Calculated properties

reaction SiH* → H* + Si* on Si/Ti-terminated C54-TiSi2(131) (axes a < b < c); harmonic transition-state theory on optB88-vdW//rev-vdW-DF2 (remark: the same calculation in rev-vdW-DF2 missed its lab check on barriers); log₁₀ of the forward rate constant k_f (s⁻¹) at 200 °C 11.2; log₁₀ of the forward rate constant k_f (s⁻¹) at 300 °C 11.6; log₁₀ of the forward rate constant k_f (s⁻¹) at 400 °C 11.8; lg(k_rev/s⁻¹) at 300 °C, site-normalised, unit coverages 11.1
dissociation of adsorbed CH₃N(CH)CH₂ into adsorbed CH₃N(CH)CH and H on Mo(110); harmonic transition-state theory on r²SCAN+rVV10//rev-vdW-DF2 (remark: the same calculation in rev-vdW-DF2 missed its lab check on barriers); log₁₀ of the forward rate constant k_f (s⁻¹) at 200 °C 8.9; log₁₀ of the forward rate constant k_f (s⁻¹) at 300 °C 9.7; log₁₀ of the forward rate constant k_f (s⁻¹) at 400 °C 10.2; lg(k_rev/s⁻¹) at 300 °C, site-normalised, unit coverages 5.2
decomposition of adsorbed PF to F and P adatoms over Ru/Si-terminated RuSi(110) (CsCl prototype); harmonic transition-state theory on RPBE//rev-vdW-DF2; log₁₀ of the forward rate constant k_f (s⁻¹) at 200 °C 9.3; log₁₀ of the forward rate constant k_f (s⁻¹) at 300 °C 9.9; log₁₀ of the forward rate constant k_f (s⁻¹) at 400 °C 10.3; lg(k_rev/s⁻¹) at 300 °C, site-normalised, unit coverages 5.4
reaction Al(CH3CH(CH2)CH3)(iPr-amd)* → Al(CH3CH(CH2)CH3)* + iPr-amd* on Al-terminated θ-CuAl2(001), iPr-amd: N,N'-diisopropylacetamidinate; harmonic transition-state theory on r²SCAN+rVV10//rev-vdW-DF2 (remark: the same calculation in rev-vdW-DF2 missed its lab check on barriers; the saddle has no imaginary mode on a rigid slab; DFT didn't follow the whole path); log₁₀ of the forward rate constant k_f (s⁻¹) at 200 °C 2.5; log₁₀ of the forward rate constant k_f (s⁻¹) at 300 °C 4.4; log₁₀ of the forward rate constant k_f (s⁻¹) at 400 °C 5.8; lg(k_rev/s⁻¹) at 300 °C, site-normalised, unit coverages 2.7
the reaction CH3C(C)C(C)CH3* → CH3C(C)C(C)CH2* + H* on Ru(0001); harmonic transition-state theory on r²SCAN+rVV10//rev-vdW-DF2 (remark: the same calculation in rev-vdW-DF2 missed its lab check on barriers); log₁₀ of the forward rate constant k_f (s⁻¹) at 200 °C 6.6; log₁₀ of the forward rate constant k_f (s⁻¹) at 300 °C 7.7; log₁₀ of the forward rate constant k_f (s⁻¹) at 400 °C 8.5; lg(k_rev/s⁻¹) at 300 °C, site-normalised, unit coverages 5.4
MoCl₃* → MoCl₂* + Cl* on the Si-terminated (101̄1) surface of hexagonal MoSi₂; harmonic transition-state theory on optB88-vdW//rev-vdW-DF2 (remark: the same calculation in rev-vdW-DF2 missed its lab check on barriers; the surface itself rearranges; no saddle, as the path falls straight to the products); log₁₀ of the forward rate constant k_f (s⁻¹) at 200 °C 9.9; log₁₀ of the forward rate constant k_f (s⁻¹) at 300 °C 10.5; log₁₀ of the forward rate constant k_f (s⁻¹) at 400 °C 10.9
reaction tmeda* + O* → CH3N(CH3)CH2CHN(CH3)CH3* + OH* on Co(0001), tmeda: tetramethylethylenediamine; harmonic transition-state theory on optB88-vdW//rev-vdW-DF2 (remark: the same calculation in rev-vdW-DF2 missed its lab check on barriers; a lower path, on which other bonds change too, may exist); log10 of the site-normalized forward rate constant in s⁻¹ at unit coverages, 200 °C -1.5; log10 of the site-normalized forward rate constant in s⁻¹ at unit coverages, 300 °C 1.0; log10 of the site-normalized forward rate constant in s⁻¹ at unit coverages, 400 °C 2.8; lg(k_rev/s⁻¹) at 300 °C, site-normalised, unit coverages 1.9
reaction Rh(acac)* + H* → Rh* + Hacac* on Rh(111), Hacac: acetylacetone (enol), acac: acetylacetonate; harmonic transition-state theory on RPBE//rev-vdW-DF2 (remark: the saddle is only one stage's, and another may be higher; DFT didn't follow the whole path); log10 of the site-normalized forward rate constant in s⁻¹ at unit coverages, 200 °C -1.1; log10 of the site-normalized forward rate constant in s⁻¹ at unit coverages, 300 °C 1.3; log10 of the site-normalized forward rate constant in s⁻¹ at unit coverages, 400 °C 3.0; lg(k_rev/s⁻¹) at 300 °C, site-normalised, unit coverages 8.8
reaction CHC* → CH* + C* on Si-terminated TiSi(210) (axes b < c < a); harmonic transition-state theory on rev-vdW-DF2 (remark: this method missed its lab check on barriers; the surface itself rearranges); log₁₀ of the forward rate constant k_f (s⁻¹) at 200 °C 2.7; log₁₀ of the forward rate constant k_f (s⁻¹) at 300 °C 4.5; log₁₀ of the forward rate constant k_f (s⁻¹) at 400 °C 5.9; lg(k_rev/s⁻¹) at 300 °C, site-normalised, unit coverages 8.8
loss of one Cl atom from adsorbed SiCl₂CH₂CHCH₂ to the surface, forming SiClCH₂CHCH₂* and Cl*, on Si-terminated NiSi₂(111); harmonic transition-state theory on RPBE//rev-vdW-DF2; log₁₀ of the forward rate constant k_f (s⁻¹) at 200 °C 5.0; log₁₀ of the forward rate constant k_f (s⁻¹) at 300 °C 6.3; log₁₀ of the forward rate constant k_f (s⁻¹) at 400 °C 7.2; lg(k_rev/s⁻¹) at 300 °C, site-normalised, unit coverages 4.6
surface step IrHCl₂* + H* → IrCl₂* + H₂* on the (111) face of iridium; harmonic transition-state theory on rev-vdW-DF2 (remark: this method missed its lab check on barriers; only an estimate, as no saddle converged); log10 of the site-normalized forward rate constant in s⁻¹ at unit coverages, 200 °C 0.8; log10 of the site-normalized forward rate constant in s⁻¹ at unit coverages, 300 °C 3.4; log10 of the site-normalized forward rate constant in s⁻¹ at unit coverages, 400 °C 5.3
reaction SiFI₂(a) → SiFI(a) + I(a) on δ-Ni₂Si(100), Ni termination, b < a < c axis convention; harmonic transition-state theory on rev-vdW-DF2 (remark: this method missed its lab check on barriers; no saddle, as the path falls straight to the products); log₁₀ of the forward rate constant k_f (s⁻¹) at 200 °C 11.6; log₁₀ of the forward rate constant k_f (s⁻¹) at 300 °C 11.8; log₁₀ of the forward rate constant k_f (s⁻¹) at 400 °C 11.8
reaction SiCl2OCH(CH2N(CH3)2)(CH3)* → dmap* + SiCl2* on Ni/Si-terminated NiSi(010) (axes b < a < c), dmap: 1-dimethylamino-2-propoxide; harmonic transition-state theory on RPBE//rev-vdW-DF2 (remark: the surface itself rearranges); log₁₀ of the forward rate constant k_f (s⁻¹) at 200 °C 4.8; log₁₀ of the forward rate constant k_f (s⁻¹) at 300 °C 6.3; log₁₀ of the forward rate constant k_f (s⁻¹) at 400 °C 7.4
the reaction CH2C* → CHC* + H* on Si-terminated Mo3Si(110); harmonic transition-state theory on r²SCAN+rVV10//rev-vdW-DF2 (remark: the same calculation in rev-vdW-DF2 missed its lab check on barriers); log₁₀ of the forward rate constant k_f (s⁻¹) at 200 °C 2.5; log₁₀ of the forward rate constant k_f (s⁻¹) at 300 °C 4.3; log₁₀ of the forward rate constant k_f (s⁻¹) at 400 °C 5.6; lg(k_rev/s⁻¹) at 300 °C, site-normalised, unit coverages 8.4
Al–O bond scission of AlO* to Al* + O* over W(110); harmonic transition-state theory on rev-vdW-DF2 (remark: this method missed its lab check on barriers); log₁₀ of the forward rate constant k_f (s⁻¹) at 200 °C 11.9; log₁₀ of the forward rate constant k_f (s⁻¹) at 300 °C 12.0; log₁₀ of the forward rate constant k_f (s⁻¹) at 400 °C 12.1; lg(k_rev/s⁻¹) at 300 °C, site-normalised, unit coverages 8.7
the reaction TaNI4* + H* → TaNI3* + HI* on N-terminated ε-TaN(10-11); harmonic transition-state theory on r²SCAN+rVV10//rev-vdW-DF2 (remark: the same calculation in rev-vdW-DF2 missed its lab check on barriers; only an estimate, as no saddle converged); log10 of the site-normalized forward rate constant in s⁻¹ at unit coverages, 200 °C -14.2; log10 of the site-normalized forward rate constant in s⁻¹ at unit coverages, 300 °C -9.3; log10 of the site-normalized forward rate constant in s⁻¹ at unit coverages, 400 °C -5.8; lg(k_rev/s⁻¹) at 300 °C, site-normalised, unit coverages 1.8